{"formula": "Ga2 Ta3", "case": "(100) slab, thickness of about 10 Å, with substitution of the outermost Ga by Pb", "xc": "GGA-PBEsol", "N(E) within ~0.2 eV of E_F [states/eV per atom]": 0.608}
{"formula": "rhombohedral bismuth iodide", "case": "free-standing 2D crystal, 2-layer", "xc": "rev-vdW-DF2", "EA [eV]": 4.14}
{"formula": "body-centered cubic tantalum metal", "xc": "DFT-LDA", "N(E) within ~0.2 eV of E_F [states/eV per atom]": 1.326, "average Fermi velocity [10⁵ m/s]": 6.106}
{"formula": "(100)-oriented Ge1 Si5 surface", "sg": "I-4m2, tetragonal", "case": "slab thickness 3.9 Å, H-passivated", "xc": "HSE06@PBE", "ionization potential [eV]": 5.48}